{"compound": "amorphous InGaZnO4 cooled from the melt at 270 K/ps", "system": "O atom (bonded to 1 In and 2 Ga; 3.01 Å from the defect) at an O vacancy holding one H (charge -1; as H on metal; the missing O was bonded to 1 In, 1 Ga and 2 Zn; nearest metals Ga at 1.9 Å, Zn at 2.4 Å, Zn at 2.5 Å, In at 2.9 Å and Ga at 3.4 Å)", "method": "LAK on r2SCAN geometries", "remark": "such values missed their lab check; a learned potential made the glass; it may ionize in a larger cell; metals trap two of the electrons, and in HSE06 such forms are almost never as stable as charge +1", "¹⁷O C_Q [MHz]": 4.61}